| crystal | symmetry | method | volume [Å3/atom] |
|---|---|---|---|
| orthorhombic Al<sub>3</sub>Cu<sub>3</sub>Zr<sub>2</sub>Hf | Amm2 | r2SCAN | 16.4 |
| tetragonal SnIr<sub>5</sub>Ca<sub>2</sub>Si<sub>2</sub> | P4/mbm | r2SCAN | 16.6 |
| orthorhombic Sn<sub>7</sub>Co<sub>2</sub>Y<sub>3</sub> | Cmmm | r2SCAN | 22.9 |
| HfMn3Pd12 | P4/mmm | r2SCAN | 15.1 |
| RhPt2Cu5 | I4/mmm | r2SCAN | 12.8 |
| orthorhombic Ra<sub>4</sub>TeI<sub>5</sub> | Immm | r2SCAN+rVV10 | 50.3 |
| monoclinic ThAg<sub>2</sub>Br<sub>8</sub> | C2/m | r2SCAN+rVV10 | 34.2 |
| tetragonal CuFeLaSi<sub>2</sub> | I-4m2 | r2SCAN | 17.1 |
| Na3NpF8 | I4/mmm | r2SCAN+U | 13.0 |
| orthorhombic Hg<sub>2</sub>TlRbSe<sub>4</sub> | I222 | r2SCAN+rVV10 | 31.6 |
| trigonal Zn<sub>6</sub>RhNi<sub>2</sub> | P-3m1 | r2SCAN | 12.8 |
| cesium samarium tungsten oxide CsSmW₂O₈ | P3̄m1 | r2SCAN | 22.1 |